Formula; Space group; Case; Method; Remark; Result
single Mo adatom on a WSe2 monolayer; -; -; rev-vdW-DF2; the same calculation in r2SCAN+rVV10 missed its lab check on metal adatoms; adsorption energy from the free atom (negative if bound) -0.851 eV
β-Si3N4(0001) functionalized with NH2 at 6.0/nm² and NH at 6.0/nm²; -; "band of the antisymmetric Si-C stretch of CH3 bonded to Si (mixed with the rock of CH3 bonded to Si; skeletal bend at Si bonded to two C, Cl and N; one mode per cell) at the reacting site after the step N-H* + SiMe3Cl → N-SiMe2Cl* + CH4, simulation cell of 1.5 nm²"; DFT-PBEsol; "not checked against measurements; the product may have lower forms; rough, from few k-points"; infrared intensity (per cell, summed over both in-plane directions) 110 km/mol
aqueous half-reaction [Cu(NO2)(H2O)5]⁺ + e⁻ ⇌ [Cu(NO2)(H2O)3] + 2 H2O; -; ligand, in any protonation state: nitrite; LC-ωPBE-D3(BJ)/SMD//B3LYP-D4 with no outer waters and a literature proton hydration energy; "the same calculation in ωB97M-V/SMD missed its lab check; the method's mean absolute error on like measurements is 0.44 V"; standard reduction potential vs SHE 0.70 V
HfO2 (polar orthorhombic, Pca2_1) co-doped with Y on 6.25% and Sc on 6.25% of cation sites, with charge-compensating vacancies on 3.12% of the O sublattice; -; zero stress, single Hf28Y2Sc2O62 SQS, single domain, axis 1 ∥ long axis, axis 3 ∥ P (fluorite reference); DFT (LDA); not checked against measurements; "piezoelectric constant d33 -2.1 pm/V; piezoelectric constant d31 0.2 pm/V; piezoelectric constant d32 -2.3 pm/V; piezoelectric constant d15 0.5 pm/V; piezoelectric constant d24 8.5 pm/V; piezoelectric constant d33,f of a clamped film (along c) -2.86 pm/V"
tetragonal YIrSi3; I4mm; crystal structure from r2SCAN; DFT-r2SCAN; -; "ballistic conductance per area (across the (001) plane) 0.369 ×10¹⁵ S/m²; ballistic conductance per area (across the (100) plane) 0.355 ×10¹⁵ S/m²; ballistic conductance per area (across the (110) plane) 0.359 ×10¹⁵ S/m²; ballistic conductance per area (across the (101) plane) 0.374 ×10¹⁵ S/m²; ballistic conductance per area (across the (111) plane) 0.362 ×10¹⁵ S/m²"
Al(hfac)Cl adsorbed on Al-terminated θ-CuAl2(001); -; hfac: hexafluoroacetylacetonate; rev-vdW-DF2; -; "work function change on adsorption (one adsorbate per 1.83 nm²) 0.61 eV; highest harmonic wavenumber of the adsorbate 3092 cm-1"
diamond cubic silicon; Fd-3m; F interstitial complexed with Al on a lattice site, lowest-energy configuration for each charge state; DFT-r2SCAN; -; "lowest principal value of the elastic dipole (positive if it expands the crystal) (charge 0) 7.4 eV; middle principal value of the elastic dipole (positive if it expands the crystal) (charge 0) 7.4 eV; highest principal value of the elastic dipole (positive if it expands the crystal) (charge 0) 16.7 eV"
single Bi atom on unsupported 1H-phase MoS2 monolayer with one Mo atom removed; -; at the transition state for crossing the sheet; r²SCAN+rVV10; -; "distance from the sheet's mid-plane 1.51 Å; Bader charge of Bi 1.27 e; Hirshfeld moment of Bi 0.03 μB; net spin moment 1 μB; shortest Bi-S distance 2.53 Å; deformation energy of the sheet 2.41 eV"